At the HSE03 level, CsAg5Bi2 (P3m1) shows a density of states within about 0.2 eV of the Fermi level of 0.264 states/eV per atom.
At the LDA level, ZrMoN (Pmn21) (on the lattice of TiMoN) shows a density of states within about 0.2 eV of the Fermi level of 0.489 states/eV per atom.
At the GGA-PBEsol level, TiVGe (P4/nmm) shows a density of states within about 0.2 eV of the Fermi level of 0.539 states/eV per atom, an elastic constant C11 of 188.0 GPa, an elastic constant C12 of 196.7 GPa, an elastic constant C13 of 93.85 GPa, an elastic constant C33 of 335.8 GPa and an elastic constant C44 of 91.47 GPa.
At the HSE level, TaMn3Ge2C2 (P3m1) shows a density of states within about 0.2 eV of the Fermi level of 0.278 states/eV per atom, a spin polarisation near the Fermi level of 17.35 % and a largest spin moment on one atom of 3.798 μB.
According to AM05, In2BNP2 (Cm) (-2.25% uniaxial strain along [001], other dimensions held) has a density of states within about 0.2 eV of the Fermi level of 0.040 states/eV per atom.
At the r²SCAN level, magnesium germanium nitride (P63/mmc) (on the lattice of FeGeN2) shows a density of states within about 0.2 eV of the Fermi level of 0.582 states/eV per atom.
According to WC, MgAuSb (F-43m) has a density of states within about 0.2 eV of the Fermi level of 0.186 states/eV per atom and a mean Fermi velocity of 7.138 10⁵ m/s.
At the vdW-DF-C09 level, BaMgIn3 (I-4m2) (-1% biaxial strain in the (001) plane) shows a density of states within about 0.2 eV of the Fermi level of 0.302 states/eV per atom, an energy relative to the unstrained cell of 1.205 meV/atom and a mean in-plane stress, positive in tension of -0.767 GPa.
At the GGA-PBEsol level, Mo2RuNi (P4/mmm) shows a density of states within about 0.2 eV of the Fermi level of 0.621 states/eV per atom, a mean Fermi velocity of 4.994 10⁵ m/s, a shear modulus (Hill average) of 132.5 GPa, a Young's modulus (Hill average) of 344.4 GPa, an elastic constant C11 of 381.0 GPa and an elastic constant C12 of 261.6 GPa.
According to r2SCAN+rVV10, WZnAl2 (I-4m2) (-2% biaxial strain in the (001) plane) has a density of states within about 0.2 eV of the Fermi level of 0.122 states/eV per atom, an energy relative to the unstrained cell of 14.70 meV/atom and a mean in-plane stress, positive in tension of -8.524 GPa.
At the OFR2 level, Hf2GaN (R3m) (at 5 GPa) shows a density of states within about 0.2 eV of the Fermi level of 0.327 states/eV per atom and a mean Fermi velocity of 5.367 10⁵ m/s.
At the HSE level, Ba2Pd (I4/mmm) (on the lattice of Sr2Pd) shows a density of states within about 0.2 eV of the Fermi level of 0.673 states/eV per atom and a mean Fermi velocity of 3.458 10⁵ m/s.